{"formula": "Y4Ga2O9", "sg": "P21/c", "xc": "MPB, on r²SCAN with the gap of HSE06", "smallest centre-to-centre separation of a waveguide pair at λ = 450 nm [nm]": 986}
{"formula": "Ru3Ge7", "sg": "Im-3m", "xc": "r2SCAN", "calculated band gap Eg [eV]": 0.00}
{"formula": "In3AlP4", "sg": "P-43m", "xc": "PBEsol, with HSE06's band energies", "relative contribution of acoustic modes to the resistivity of holes, to the nearest 5% [%]": 20, "τm (holes) [fs]": 43, "μp along the axis of maximum hole mobility, from full matrix elements [cm2/V·s]": 110, "absolute value of the Seebeck coefficient S at p = 10¹⁸ cm⁻³ (p-type, same model) [μV/K]": 490, "hole DOS effective mass from the HSE06 band structure [m0]": 1.29, "μ(m*_DOS/m0)^(3/2) for holes [cm2/V·s]": 160}
{"formula": "HfVO4", "sg": "P2/c", "case": "temperature: 300", "xc": "r²SCAN+U", "remark": "without scattering by spins", "r2SCAN+U Boltzmann-transport lattice thermal conductivity κl along the highest-κ direction at 300 K [W/m·K]": 9.72, "κl,avg (300 K, isotopically pure, BTE, r²SCAN+U) [W/m·K]": 8.32, "κL along a at 300 K (BTE, r2SCAN+U) [W/m·K]": 9.57, "b-axis κL at 300 K from the phonon BTE with r2SCAN+U [W/m·K]": 6.02, "phonon thermal conductivity in the c direction at 300 K from the BTE with r2SCAN+U force constants [W/m·K]": 9.24}
{"formula": "BaPt2In5", "sg": "Immm", "xc": "r2SCAN", "crystallographic density Dx [g cm⁻³]": 9.34, "decomposition energy ΔEd (compound minus competing phases) [meV per atom]": -8, "cohesive energy per atom [eV per atom]": 3.85, "total DOS at the Fermi energy [per eV per atom]": 0.27}
{"formula": "GaSnO3", "sg": "P-31m", "xc": "DD-RSH-CAM with spin-orbit coupling", "calculated band gap Eg [eV]": 4.08}
{"formula": "Sr5Cr5O14", "sg": "R-3m", "xc": "r²SCAN+U", "heat of formation [eV per atom]": -2.68}
{"formula": "YBiO4", "sg": "P2/c", "xc": "r²SCANh, of the electrons alone, at long wavelengths", "birefringence": 0.084, "RI": 2.225}